According to PBEsol, InAl2Co5 (I4/mmm, No. 139) has a net magnetic moment μ of 0.58 μB/atom.
According to SevenNet-l3i5+D3(BJ) (machine-learned potential), Al2CdZnBr8 (P1, No. 1) has a polycrystalline shear modulus in the Voigt-Reuss-Hill approximation of 5.52 GPa, a polycrystalline Young's modulus (Hill) of 13.55 GPa and a Poisson's ratio (Hill) of 0.227.
At the r2SCAN level, Ag3Sb (Pmmn, No. 59) shows a DOS near EF (about ±0.4 eV) of 0.202 states/eV per atom.
At the r²SCAN+SOC level, InPd2Au2 (C2/m, No. 12) (with the lattice vectors of Au2Cu2In) shows a DOS near EF (about ±0.2 eV) of 0.332 states/eV per atom.
At the PET-OMat-S (machine-learned potential) level, GaAl4P4Sb (R3m) shows an incompressibility of 70 GPa.
At the r2SCAN level, B2AsP (P-4m2) shows a largest normal-mode wavenumber at the simulation cell's Brillouin-zone center of 780.0 cm-1 and an alloy formation enthalpy from the F-43m parent compounds BP and BAs of 15.96 meV/atom.
At the PBEsol level, Si3C2Ge (I-4m2, No. 119) (+1.5% (100) biaxial strain) shows an atomic volume of 13.3 Å³ per atom.
According to WC, Ag2HgGeS4 (I-42m) has a computed smallest valence-to-conduction band gap at the same k-point of 0.146 eV.